First-principles data

## La2MnZnAs2S2 in P-4m2, no. 115, (100) biaxial strain, ε = +0.5%
MVS results
magnetic moment: 0.00 μB/atom

## ZrNbCr2Ge2 in P4mm, no. 99
v2-sregTM results
DOS within ~0.2 eV of EF: 1.058 states/eV per atom
spin polarization around the Fermi energy: 33.91 %
highest spin magnetic moment among all atomic sites: 0.419 μ_B

## KGe6 in Cmcm, no. 63
AM05 results
DOS within ~0.4 eV of EF: 0.297 states/eV per atom

## La4CoPdSn8 in Cm, no. 8
vdW-DF-cx results
remark: doubtful: it includes the strain energy of another functional's geometry
formation energy per atom: -0.68 eV per atom

## LaFe2C2 in I4/mmm
HISS results
theoretical E_gap: 0.00 eV

## Mg2Hg3Zn2Te7 in R3m, -0.75% biaxial strain in the (10-10) plane
hybrid DFT (HSE06) results
theoretical minimum direct band gap: 0.927 eV

## HfNb4CN4 in R3m, no. 160
MACE-MPA-0 (machine-learned potential) results
stiffness matrix element C11: 301.3 GPa
stiffness matrix element C12: 322.9 GPa
stiffness matrix element C13: 247.4 GPa
stiffness matrix element C33: 373.8 GPa
stiffness matrix element C44: -130.6 GPa

## ordered GaSe0.75S0.25 in Pm, no. 6
r2SCAN+D3(BJ) results
mean atomic volume: 23.8 Å³/atom